First-principles data

1. α-Al2O3 (R-3c), vacancy of Al, charge +1, spin 1, about C1 symmetry, nucleus: Al with 6 O at 1.84 to 1.96 Å, 1.91 Å from the atom with the most spin: PBEsol on HSE06 geometries (remark: the state is in doubt) e²qQ/h of ²⁷Al 7.03 MHz, ∫(ρ↑ − ρ↓) dV over the atom's Voronoi cell -0.003 electrons